Calculated properties

Within DFT-PBEsol, TiO$_2$ in the rutile structure with Ti partially replaced by Y and Ta (1 and 1, respectively, in 8 formula units) (most stable configuration found, fully relaxed cell, monoclinic Cm, parent rutile axes with a ≤ b, monodomain, constant strain, T = 0 K) (remark: the same calculation in r2SCAN+rVV10 missed its lab check; a very soft mode makes the permittivity uncertain along one axis; the cell is polar, so this may be a frozen ferroelectric's response; undoped rutile TiO2 comes out much too soft) is found to have a lowest principal static permittivity of 85.0, a middle principal static permittivity of 104 and a highest principal static permittivity of 385.
Within DFT-PBEsol, perovskite CaTiO3 (stress-free, space group Pnma, pseudocubic axes a ≤ b ≤ c, single domain at 0 K and fixed strain) (remark: the same calculation in r2SCAN+rVV10 missed its lab check; a very soft mode makes the permittivity uncertain along one axis; functionals disagree over twofold along one direction; the soft mode is very sensitive to the pseudopotentials; its symmetry isn't settled; r2SCAN+rVV10 overestimates undoped CaTiO3's permittivity) is found to have a lowest principal static permittivity of 495, a middle principal static permittivity of 770 and a lower bound on the highest principal static permittivity of 2500.
anatase TiO2 ((112) film at -1% biaxial strain, space group C2/c, the ideal anatase cell's axes a ≤ b, single domain at 0 K and fixed strain) was studied in r2SCAN+rVV10 with PBEsol's Born charges and ε∞ (remark: this method missed its lab check), where its lowest principal static permittivity equals 26.9, its middle principal static permittivity equals 53.5 and its highest principal static permittivity equals 57.2.
Within DFT (LDA), rutile TiO$_2$ codoped with 1 Ba_Ti and 2 F_O per 8 f.u. (lowest-energy ordering found, stress-free Imm2 structure, ideal rutile setting with a ≤ b, clamped single-domain response at 0 K) (remark: the same calculation in r2SCAN+rVV10 missed its lab check; the rutile cell is partly reconstructed; undoped rutile TiO2 comes out much too soft) is found to have a lowest principal static permittivity of 12.6, a middle principal static permittivity of 26.7 and a highest principal static permittivity of 45.8.
TiO$_2$ in the rutile structure with Al on 2 of the Ti sites and 1 O site left vacant in 8 formula units (lowest-energy configuration found, (110) film coherently strained to IrO$_2$, space group Cm, ideal rutile axes with a ≤ b, single domain at 0 K and constant strain) was studied in DFT-PBEsol (remark: the same calculation in r2SCAN+rVV10 missed its lab check; the cell is polar, so this may be a frozen ferroelectric's response; undoped rutile TiO2 comes out much too soft), where its lowest principal static permittivity equals 26.7, its middle principal static permittivity equals 40.5 and its highest principal static permittivity equals 41.6.
a (001) superlattice of rutile TiO2 and SiO2 (1 and 3 cation planes in turn, stress-free, space group Cmmm, the ideal rutile cell's axes a ≤ b, single domain at 0 K and fixed strain) was studied in DFT (LDA) (remark: the same calculation in r2SCAN+rVV10 missed its lab check; undoped rutile TiO2 comes out much too soft), where its lowest principal static permittivity equals 16.2, its middle principal static permittivity equals 19.3 and its highest principal static permittivity equals 31.7.
Within r2SCAN+rVV10 with PBEsol's Born charges and ε∞, Zr-doped Sr$_3$Ti$_2$O$_7$ (Ruddlesden-Popper phase, 1 Ti replaced per 2 formula units) (stress-free, space group C2, the ideal Ruddlesden-Popper cell's axes a ≤ b, single domain at 0 K and fixed strain) (remark: this method missed its lab check; functionals disagree over twofold along one direction; the cell is polar, so this may be a frozen ferroelectric's response) is found to have a lowest principal static permittivity of 27.1, a middle principal static permittivity of 194 and a highest principal static permittivity of 197.
an anatase-type TiO$_2$–SiO$_2$ superlattice with (001) stacking (3 and 1 cation planes in turn, stress-free, space group C2, the ideal anatase cell's axes a ≤ b, single domain at 0 K and fixed strain) was studied in r2SCAN+rVV10 with PBEsol's Born charges and ε∞ (remark: this method missed its lab check), where its lowest principal static permittivity equals 14.0, its middle principal static permittivity equals 19.9 and its highest principal static permittivity equals 23.2.
Within r2SCAN+rVV10 with PBEsol's Born charges and ε∞, SrTiO$_3$ perovskite containing 1 titanium vacancy and 2 oxygen vacancies per 4 formula units (lowest-energy configuration found, zero stress, space group P1, pseudocubic axes a ≤ b ≤ c, single-domain response at 0 K and constant strain) (remark: this method missed its lab check; functionals disagree on whether it's polar; the cell is polar, so this may be a frozen ferroelectric's response; omits the quantum motion that keeps real SrTiO3 non-polar) is found to have a lowest principal static permittivity of 21.5, a middle principal static permittivity of 31.1 and a highest principal static permittivity of 60.0.
a perovskite (SrTiO$_3$)_8 cell with Sc occupying 1 and Nb occupying 1 of the Ti positions (lowest-energy configuration found, zero stress, space group P1, pseudocubic axes a ≤ b ≤ c, single-domain response at 0 K and constant strain) was studied in DFT-PBEsol (remark: the same calculation in r2SCAN+rVV10 missed its lab check; a very soft mode makes the permittivity uncertain along one axis; functionals disagree over twofold along one direction; functionals give different space groups; the cell is polar, so this may be a frozen ferroelectric's response; omits the quantum motion that keeps real SrTiO3 non-polar), where its lowest principal static permittivity equals 70.6, its middle principal static permittivity equals 172 and its highest principal static permittivity equals 243.
Within r2SCAN+rVV10 with PBEsol's Born charges and ε∞, perovskite-type SrTiO$_3$ ((111) film at +0.5% biaxial strain, space group Cc, pseudocubic axes a ≤ b ≤ c, single domain at 0 K and fixed strain) (remark: this method missed its lab check; a very soft mode makes the permittivity uncertain normal to the film; functionals disagree over twofold along one direction; functionals disagree on how polar it is; the cell is polar, so this may be a frozen ferroelectric's response; its symmetry isn't settled; omits the quantum motion that keeps real SrTiO3 non-polar) is found to have a lowest principal static permittivity of 185, a middle principal static permittivity of 345 and a highest principal static permittivity of 630.
Within r2SCAN+rVV10 with PBEsol's Born charges and ε∞, perovskite-type SrTiO$_3$ in which niobium replaces 1 of the titanium atoms and nitrogen replaces 1 of the oxygen atoms in 4 formula units (lowest-energy configuration found, zero stress, space group P4, pseudocubic axes a ≤ b ≤ c, single-domain response at 0 K and constant strain) (remark: this method missed its lab check; a very soft mode makes the permittivity uncertain along one axis; functionals disagree on whether it's polar; the cell is polar, so this may be a frozen ferroelectric's response; omits the quantum motion that keeps real SrTiO3 non-polar) is found to have a lowest principal static permittivity of 39.4, a middle principal static permittivity of 276 and a highest principal static permittivity of 276.
TiO$_2$ in the rutile structure with Al on 2 of the Ti sites and 1 O site left vacant in 8 formula units (lowest-energy configuration found, (110) film epitaxially strained to MoO$_2$, space group P1, ideal rutile axes with a ≤ b, single domain at 0 K and constant strain) was studied in DFT (LDA) (remark: the same calculation in r2SCAN+rVV10 missed its lab check; the cell is polar, so this may be a frozen ferroelectric's response; undoped rutile TiO2 comes out much too soft), where its lowest principal static permittivity equals 29.0, its middle principal static permittivity equals 55.7 and its highest principal static permittivity equals 62.5.
Within DFT (LDA), TiO$_2$ in the rutile structure with Hf occupying 5 of the Ti sites in 8 formula units (one quasi-random cell, stress-free, space group Imm2, the ideal rutile cell's axes a ≤ b, single domain at 0 K and fixed strain) (remark: the same calculation in r2SCAN+rVV10 missed its lab check; the cell is polar, so this may be a frozen ferroelectric's response; undoped rutile TiO2 comes out much too soft) is found to have a lowest principal static permittivity of 31.4, a middle principal static permittivity of 49.0 and a highest principal static permittivity of 49.9.
Within DFT (LDA), Zr-substituted perovskite SrTiO$_3$ (6 Zr on Ti sites per 8 formula units) (one SQS supercell relaxed to zero stress, P21 symmetry, a$_{pc}$ ≤ b$_{pc}$ ≤ c$_{pc}$, monodomain, fixed-strain response at T = 0 K) (remark: the same calculation in r2SCAN+rVV10 missed its lab check; the cell is polar, so this may be a frozen ferroelectric's response; omits the quantum motion that keeps real SrTiO3 non-polar) is found to have a lowest principal static permittivity of 35.4, a middle principal static permittivity of 41.3 and a highest principal static permittivity of 55.2.
TiO$_2$ in the rutile structure with Al on 2 of the Ti sites and 1 O site left vacant in 16 formula units (lowest-energy ordering sampled, (101) thin film, biaxial misfit strain of -1%, P1 structure, undistorted rutile axes, clamped single domain at 0 K) was studied in DFT (LDA) (remark: the same calculation in r2SCAN+rVV10 missed its lab check; the rutile cell can't hold a distortion that may lower it; functionals disagree over twofold along one direction; for one orientation of the dopants; the cell is polar, so this may be a frozen ferroelectric's response; undoped rutile TiO2 comes out much too soft), where its lowest principal static permittivity equals 56.9, its middle principal static permittivity equals 82.5 and its highest principal static permittivity equals 278.